Calculated properties

## Ta3Mo in I4/mmm, (100) surface plane, 4.6 Å thick
PBEsol results
vacuum work function: 4.65 eV

## TaSSe, sheet
PBEsol results
remark: doubtful
vacuum work function: 5.74 eV

## LaGa6 in P4/nbm, (101) surface plane, 9.4 Å thick
HSE06 results
vacuum work function: 4.22 eV

## VW2Si6 in I4/mmm, (110) surface plane, 4.5 Å thick
optB88-vdW results
vacuum work function: 4.62 eV